DFT results

1. gas-phase reaction InCl2(NHiPr) → InCl2(NH2) + propene: transition-state theory on ωB97M(2)//PBE0-D3(BJ) (remark: not checked against measurements) base-10 logarithm of the high-pressure limiting rate constant (in s⁻¹) at 200 °C -18.4, base-10 logarithm of the high-pressure limiting rate constant (in s⁻¹) at 300 °C -12.9, base-10 logarithm of the high-pressure limiting rate constant (in s⁻¹) at 400 °C -8.9
2. gas-phase reaction SbH2(NMe2) → SbH3 + MeN=CH2: transition-state theory on PBE0-D3(BJ) (remark: not checked against measurements) base-10 logarithm of the high-pressure limiting rate constant (in s⁻¹) at 200 °C -17.9, base-10 logarithm of the high-pressure limiting rate constant (in s⁻¹) at 300 °C -12.4, base-10 logarithm of the high-pressure limiting rate constant (in s⁻¹) at 400 °C -8.6
3. the gas-phase reaction Zr(NEt2)4 → Zr(NHEt)(NEt2)3 + C2H4: transition-state theory on PBE0-D3(BJ) (remark: not checked against measurements) base-10 logarithm of the high-pressure limiting rate constant (in s⁻¹) at 200 °C -15.8, base-10 logarithm of the high-pressure limiting rate constant (in s⁻¹) at 300 °C -10.7, base-10 logarithm of the high-pressure limiting rate constant (in s⁻¹) at 400 °C -7.2
4. the gas-phase reaction Ti(OEt)4 → Ti(OH)(OEt)3 + C2H4: transition-state theory on r2SCAN-D4//PBE0-D3(BJ) (remark: not checked against measurements) base-10 logarithm of the high-pressure limiting rate constant (in s⁻¹) at 200 °C -14.1, base-10 logarithm of the high-pressure limiting rate constant (in s⁻¹) at 300 °C -9.3, base-10 logarithm of the high-pressure limiting rate constant (in s⁻¹) at 400 °C -5.9
5. gas-phase reaction TeH(tBu) → Te + isobutane: transition-state theory on r2SCAN-D4//PBE0-D3(BJ) (remark: not checked against measurements; the products need a change of spin) base-10 logarithm of the high-pressure limiting rate constant (in s⁻¹) at 200 °C -3.8, base-10 logarithm of the high-pressure limiting rate constant (in s⁻¹) at 300 °C -0.8, base-10 logarithm of the high-pressure limiting rate constant (in s⁻¹) at 400 °C 1.3
6. the gas-phase reaction Zr(tBu)(OMe)3 → ZrH(OMe)3 + Me2C=CH2: transition-state theory on r2SCAN-D4//PBE0-D3(BJ) (remark: not checked against measurements) base-10 logarithm of the high-pressure limiting rate constant (in s⁻¹) at 200 °C -1.1, base-10 logarithm of the high-pressure limiting rate constant (in s⁻¹) at 300 °C 1.4, base-10 logarithm of the high-pressure limiting rate constant (in s⁻¹) at 400 °C 3.2
7. gas-phase reaction AlH2(vinyl) → AlH + C2H4: transition-state theory on CCSD(T)//ωB97M-V (remark: not checked against measurements) base-10 logarithm of the high-pressure limiting rate constant (in s⁻¹) at 200 °C -17.8, base-10 logarithm of the high-pressure limiting rate constant (in s⁻¹) at 300 °C -12.4, base-10 logarithm of the high-pressure limiting rate constant (in s⁻¹) at 400 °C -8.6
8. gas-phase reaction Hf(nPr)Cl3 → HfHCl3 + propene: transition-state theory on r2SCAN-D4//PBE0-D3(BJ) (remark: not checked against measurements; the saddle lies below the separated products) base-10 logarithm of the high-pressure limiting rate constant (in s⁻¹) at 200 °C 0.1, base-10 logarithm of the high-pressure limiting rate constant (in s⁻¹) at 300 °C 2.4, base-10 logarithm of the high-pressure limiting rate constant (in s⁻¹) at 400 °C 4.0
9. gas-phase reaction MgEt2 → MgHEt + C2H4: transition-state theory on r2SCAN-D4//PBE0-D3(BJ) (remark: not checked against measurements) base-10 logarithm of the high-pressure limiting rate constant (in s⁻¹) at 200 °C -0.3, base-10 logarithm of the high-pressure limiting rate constant (in s⁻¹) at 300 °C 2.0, base-10 logarithm of the high-pressure limiting rate constant (in s⁻¹) at 400 °C 3.7
10. the gas-phase reaction BiH2(OtBu) → BiH2(OH) + Me2C=CH2: transition-state theory on PBE0-D3(BJ) (remark: not checked against measurements) base-10 logarithm of the high-pressure limiting rate constant (in s⁻¹) at 200 °C -11.5, base-10 logarithm of the high-pressure limiting rate constant (in s⁻¹) at 300 °C -7.1, base-10 logarithm of the high-pressure limiting rate constant (in s⁻¹) at 400 °C -4.0
11. the gas-phase reaction InH2(NiPr2) → InH2(NHiPr) + propene: transition-state theory on PBE0-D3(BJ) (remark: not checked against measurements) base-10 logarithm of the high-pressure limiting rate constant (in s⁻¹) at 200 °C -14.7, base-10 logarithm of the high-pressure limiting rate constant (in s⁻¹) at 300 °C -9.7, base-10 logarithm of the high-pressure limiting rate constant (in s⁻¹) at 400 °C -6.2
12. the gas-phase reaction AsH2(OEt) → AsH2(OH) + C2H4: transition-state theory on ωB97M-V//PBE0-D3(BJ) (remark: not checked against measurements) base-10 logarithm of the high-pressure limiting rate constant (in s⁻¹) at 200 °C -15.3, base-10 logarithm of the high-pressure limiting rate constant (in s⁻¹) at 300 °C -10.1, base-10 logarithm of the high-pressure limiting rate constant (in s⁻¹) at 400 °C -6.5
13. the gas-phase reaction V(NtBu)(OiPr)3 → V(NtBu)H(OiPr)2 + Me2CO: transition-state theory on ωB97M(2)//PBE0-D3(BJ) (remark: not checked against measurements; the saddle lies below the separated products) base-10 logarithm of the high-pressure limiting rate constant (in s⁻¹) at 200 °C -5.7, base-10 logarithm of the high-pressure limiting rate constant (in s⁻¹) at 300 °C -2.3, base-10 logarithm of the high-pressure limiting rate constant (in s⁻¹) at 400 °C 0.2
14. gas-phase reaction Ti(NEt2)4 → TiH(NEt2)3 + EtN=CHMe: transition-state theory on ωB97M-V//PBE0-D3(BJ) (remark: not checked against measurements) base-10 logarithm of the high-pressure limiting rate constant (in s⁻¹) at 200 °C -8.0, base-10 logarithm of the high-pressure limiting rate constant (in s⁻¹) at 300 °C -4.4, base-10 logarithm of the high-pressure limiting rate constant (in s⁻¹) at 400 °C -1.8
15. the gas-phase reaction Te(NMe2)2 → TeH(NMe2) + MeN=CH2: transition-state theory on CCSD(T)//PBE0-D3(BJ) (remark: not checked against measurements) base-10 logarithm of the high-pressure limiting rate constant (in s⁻¹) at 200 °C -7.0, base-10 logarithm of the high-pressure limiting rate constant (in s⁻¹) at 300 °C -3.3, base-10 logarithm of the high-pressure limiting rate constant (in s⁻¹) at 400 °C -0.7
16. the gas-phase reaction HfCl3(NEtMe) → HfHCl3 + MeN=CHMe: transition-state theory on PBE0-D3(BJ) (remark: not checked against measurements; the saddle lies below the separated products) base-10 logarithm of the high-pressure limiting rate constant (in s⁻¹) at 200 °C -7.1, base-10 logarithm of the high-pressure limiting rate constant (in s⁻¹) at 300 °C -3.5, base-10 logarithm of the high-pressure limiting rate constant (in s⁻¹) at 400 °C -1.0
17. gas-phase reaction TaHF4 → TaF3 + HF: transition-state theory on CCSD(T)//PBE0-D3(BJ) (remark: not checked against measurements; the saddle lies below the separated products) base-10 logarithm of the high-pressure limiting rate constant (in s⁻¹) at 200 °C -16.3, base-10 logarithm of the high-pressure limiting rate constant (in s⁻¹) at 300 °C -11.0, base-10 logarithm of the high-pressure limiting rate constant (in s⁻¹) at 400 °C -7.3
18. gas-phase reaction Be(NEtMe)2 → Be(NHMe)(NEtMe) + C2H4: transition-state theory on ωB97M(2)//PBE0-D3(BJ) (remark: not checked against measurements) base-10 logarithm of the high-pressure limiting rate constant (in s⁻¹) at 200 °C -19.2, base-10 logarithm of the high-pressure limiting rate constant (in s⁻¹) at 300 °C -13.4, base-10 logarithm of the high-pressure limiting rate constant (in s⁻¹) at 400 °C -9.3
19. gas-phase reaction Sc(NMe2)3 → ScH(NMe2)2 + MeN=CH2: transition-state theory on ωB97M-V//PBE0-D3(BJ) (remark: not checked against measurements; the saddle lies below the separated products) base-10 logarithm of the high-pressure limiting rate constant (in s⁻¹) at 200 °C -1.7, base-10 logarithm of the high-pressure limiting rate constant (in s⁻¹) at 300 °C 2.0, base-10 logarithm of the high-pressure limiting rate constant (in s⁻¹) at 400 °C 4.5
20. gas-phase reaction SrEt2 → SrHEt + C2H4: transition-state theory on ωB97M-V//PBE0-D3(BJ) (remark: not checked against measurements; the saddle lies below the separated products) base-10 logarithm of the high-pressure limiting rate constant (in s⁻¹) at 200 °C 4.2, base-10 logarithm of the high-pressure limiting rate constant (in s⁻¹) at 300 °C 5.8, base-10 logarithm of the high-pressure limiting rate constant (in s⁻¹) at 400 °C 6.9
21. gas-phase reaction SnMe3(tBu) → SnHMe3 + Me2C=CH2: transition-state theory on PBE0-D3(BJ) (remark: not checked against measurements) base-10 logarithm of the high-pressure limiting rate constant (in s⁻¹) at 200 °C -22.1, base-10 logarithm of the high-pressure limiting rate constant (in s⁻¹) at 300 °C -15.8, base-10 logarithm of the high-pressure limiting rate constant (in s⁻¹) at 400 °C -11.4
22. gas-phase reaction AlH2(NHMe) → AlH + MeNH2: transition-state theory on r2SCAN-D4//PBE0-D3(BJ) (remark: not checked against measurements; the program warned about an electronic state) base-10 logarithm of the high-pressure limiting rate constant (in s⁻¹) at 200 °C -15.8, base-10 logarithm of the high-pressure limiting rate constant (in s⁻¹) at 300 °C -10.7, base-10 logarithm of the high-pressure limiting rate constant (in s⁻¹) at 400 °C -7.1
23. gas-phase reaction SiH3(NEt2) → SiH(NEt2) + H2: transition-state theory on ωB97M(2)//PBE0-D3(BJ) (remark: not checked against measurements) base-10 logarithm of the high-pressure limiting rate constant (in s⁻¹) at 200 °C -15.7, base-10 logarithm of the high-pressure limiting rate constant (in s⁻¹) at 300 °C -10.6, base-10 logarithm of the high-pressure limiting rate constant (in s⁻¹) at 400 °C -7.0
24. gas-phase reaction V(OMe)4 → VH(OMe)3 + HCHO: transition-state theory on ωB97M(2)//PBE0-D3(BJ) (remark: not checked against measurements; the saddle lies below the separated products) base-10 logarithm of the high-pressure limiting rate constant (in s⁻¹) at 200 °C -11.0, base-10 logarithm of the high-pressure limiting rate constant (in s⁻¹) at 300 °C -6.6, base-10 logarithm of the high-pressure limiting rate constant (in s⁻¹) at 400 °C -3.5